Computed values

Within GGA-PBE, monoclinic YNbPdZn in Pm, #6 is found to have a density of 7.680 g/cm³, a mean distance to the nearest neighbour of 2.766 Å, a lattice constant a of 3.190 Å, a lattice constant b of 4.537 Å, a lattice constant c of 5.417 Å and a β of the conventional cell of 102.8 °.
cubic Fe3Pd in Pm-3m, #221 was studied in DFT-LDA (remark: not the ground state; doubtful), where its density equals 10.15 g/cm³, its mean distance to the nearest neighbour equals 2.512 Å, its lattice constant a equals 3.552 Å and its mean distance from the Pd site to its 12 nearest neighbours equals 2.512 Å.
cubic Pt2BeGa in Fm-3m, #225 was studied in GGA-PBEsol, where its density equals 14.84 g/cm³, its mean distance to the nearest neighbour equals 2.573 Å, its lattice constant a equals 5.943 Å and its mean distance from the Be site to its 8 nearest neighbours equals 2.573 Å.
Within GGA-PBE, hcp elemental cadmium in P6_3/mmc, #194 is found to have a density of 8.251 g/cm³, a lattice constant a of 3.073 Å and a mean distance from the Cd site to its 12 nearest neighbours of 3.180 Å. Experimentally, Cd (P63/mmc) has a density of 8.65 g/cm³ (distorted hexagonal) and a = 3, c = 5.6 Å (hexagonal).
Within GGA-PBEsol, KLaHf2O6 in Pmm2 is found to have a density of 7.652 g/cm³, a mean distance to the nearest neighbour of 2.176 Å, a lattice constant a of 4.069 Å, a lattice constant b of 8.231 Å, a lattice constant c of 4.088 Å and a mean distance from the Hf site to its 6 nearest neighbours of 2.060 Å.
w-boron nitride in P6_3mc, #186 was studied in GGA-PBEsol, where its density equals 3.502 g/cm³, its mean distance to the nearest neighbour equals 1.560 Å, its lattice constant a equals 2.542 Å, its lattice constant c equals 4.204 Å and its mean distance from the B site to its 4 nearest neighbours equals 1.563 Å. When BN (P63mc) is measured, the density is 3.48 g/cm³ (wurtzite, 300 K) and a = 2.55, c = 4.213 Å (w-BN, 298 K, X-ray structural analysis).
Within GGA-PBE, cubic LiAlIr4O8 in F-43m, #216 is found to have a density of 9.742 g/cm³, a mean distance to the nearest neighbour of 1.972 Å, a lattice constant a of 8.593 Å and a mean distance from the Al site to its 4 nearest neighbours of 1.853 Å.
Within GGA-PBE, Ce2RuAlO6 in I4/m is found to have a density of 7.284 g/cm³, a mean distance to the nearest neighbour of 2.008 Å, a lattice constant a of 5.408 Å, a lattice constant c of 7.862 Å and a mean distance from the Ce site to its 8 nearest neighbours of 2.558 Å.